Calculated properties

Compound  Space group  System  Functional  Result
VNbTi2O8  C222, No. 21  -  MS2  maximum local spin moment 1.736 Bohr magnetons
SnSi4Ge5  I-4m2, No. 119  Al_Si (site 1 of 2), Al doping level: 25%  DFT (PBEsol)  lattice parameter a 3.974 Å; lattice parameter c 29.14 Å; mean dopant-site bond length (CN = 4) 2.495 Å; change in average atomic volume 2.105 %